Calculated properties

Q: What does rev-vdW-DF2 give for Os3O6Br5Cl (Fmm2) (under uniaxial strain of +2% in the [100] direction)?
A: The mean atomic volume is 20.7 Å^3/atom.

Q: What does GGA-PBEsol give for Ir2NbGe2 (I4/mmm)?
A: The mean atomic volume is 15.9 Å^3/atom.

Task: estimate the optB88-vdW result for NbHfMgC (P2/m).
Answer: mean atomic volume 17.1 Å^3/atom

Task: estimate the r²SCAN result for Co7Ru (P-6m2).
Answer: mean atomic volume 11.2 Å^3/atom

Q: What does r²SCAN give for AlLaSe2 (Cm)?
A: The mean atomic volume is 25.2 Å^3/atom.

Task: estimate the GGA-PBEsol result for TiSi2O6 (C2) (+3.6% uniaxial strain along [010]).
Answer: mean atomic volume 15.3 Å^3/atom

Q: What does HSE give for Ga3PtY4 (Imm2)?
A: The mean atomic volume is 23.6 Å^3/atom.

Task: estimate the HSE result for ordered PbCd0.5Zn0.5Se2 (Pm) (at 2 GPa).
Answer: mean atomic volume 29.8 Å^3/atom

Q: What does optPBE-vdW give for Al5NPAs3 (R3m) (at 3 GPa)?
A: The mean atomic volume is 19.7 Å^3/atom.

Q: What does GGA-PBEsol give for ordered Cd0.6Zn0.4Te (Cm) (biaxially strained by +0.8% in the (100) plane)?
A: The mean atomic volume is 31.5 Å^3/atom.

Task: estimate the OFR2 result for CdSiP2 (I-42d) (+1.5% biaxial strain in the (001) plane).
Answer: mean atomic volume 21.3 Å^3/atom

Task: estimate the SevenNet-0 (machine-learned potential) result for PuCs2O2Br4 (C2/m).
Answer: mean atomic volume 35.5 Å^3/atom